Simulation summary

Task: estimate the r2SCAN+rVV10 and r2SCAN result for AgBaLaS3 (No. 63).
Answer: electron Fröhlich coupling constant 2.09, conduction-band polaron binding energy 63 meV, polaron effective mass m*_p (electron) 1.2 m₀, α_h 2.15, E_bind of the hole polaron 65 meV and hole effective mass including the polaron correction 1.3 m₀

Task: estimate the r2SCAN+rVV10 and r2SCAN result for elpasolite AgCl6Cs2Sb.
Answer: electron Fröhlich coupling constant 2.08, conduction-band polaron binding energy 53 meV, polaron effective mass m*_p (electron) 0.54 m₀, α_h 2.34, E_bind of the hole polaron 60 meV and hole effective mass including the polaron correction 0.70 m₀

Q: What does r2SCAN give for hexagonal Al2CaO4?
A: The electron Fröhlich coupling constant is 2.70, the conduction-band polaron binding energy is 163 meV, the polaron effective mass m*_p (electron) is 0.77 m₀, the α_h is 7.38 and the effective longitudinal optical phonon frequency is 58 meV.

Task: estimate the r2SCAN+rVV10 and r2SCAN result for BiSe2 (No. 12).
Answer: electron Fröhlich coupling constant 0.637, conduction-band polaron binding energy 11 meV, polaron effective mass m*_p (electron) 0.19 m₀ and effective longitudinal optical phonon frequency 17 meV

Q: What does r2SCAN give for AsP3Sn2Zn2 (No. 5)?
A: The electron Fröhlich coupling constant is 0.080, the conduction-band polaron binding energy is 3.1 meV, the polaron effective mass m*_p (electron) is 0.081 m₀, the α_h is 0.183, the E_bind of the hole polaron is 7.1 meV and the effective longitudinal optical phonon frequency is 39 meV.

Task: estimate the r2SCAN+rVV10 and r2SCAN result for BaP (No. 189).
Answer: electron Fröhlich coupling constant 1.01, conduction-band polaron binding energy 27 meV, polaron effective mass m*_p (electron) 0.48 m₀ and effective longitudinal optical phonon frequency 26 meV

Q: What does r2SCAN give for AgInS2 (No. 33)?
A: The electron Fröhlich coupling constant is 0.373, the conduction-band polaron binding energy is 13 meV, the polaron effective mass m*_p (electron) is 0.15 m₀, the α_h is 0.948, the E_bind of the hole polaron is 33 meV and the effective longitudinal optical phonon frequency is 34 meV.

Q: What does r2SCAN give for B2CaO4(II)?
A: The electron Fröhlich coupling constant is 2.47, the conduction-band polaron binding energy is 198 meV, the polaron effective mass m*_p (electron) is 1.0 m₀ and the effective longitudinal optical phonon frequency is 77 meV.

Q: What does r2SCAN give for Ag5Ba2LaS6 (No. 12)?
A: The electron Fröhlich coupling constant is 1.58, the conduction-band polaron binding energy is 45 meV, the polaron effective mass m*_p (electron) is 0.87 m₀, the α_h is 2.00, the E_bind of the hole polaron is 57 meV and the hole effective mass including the polaron correction is 1.5 m₀.

Task: estimate the r2SCAN result for phenakite-type Li2O4Se.
Answer: electron Fröhlich coupling constant 2.51, conduction-band polaron binding energy 186 meV, polaron effective mass m*_p (electron) 1.2 m₀, α_h 7.15 and effective longitudinal optical phonon frequency 72 meV

Q: What does r2SCAN+rVV10 and r2SCAN give for GeP2Sr2 (No. 14)?
A: The electron Fröhlich coupling constant is 0.766, the conduction-band polaron binding energy is 22 meV, the polaron effective mass m*_p (electron) is 0.59 m₀, the α_h is 0.965, the E_bind of the hole polaron is 28 meV and the hole effective mass including the polaron correction is 1.2 m₀.

Q: What does r2SCAN give for CdSe4Zn3 (No. 215)?
A: The electron Fröhlich coupling constant is 0.390, the conduction-band polaron binding energy is 11 meV, the polaron effective mass m*_p (electron) is 0.13 m₀, the α_h is 0.958, the E_bind of the hole polaron is 28 meV and the hole effective mass including the polaron correction is 0.96 m₀.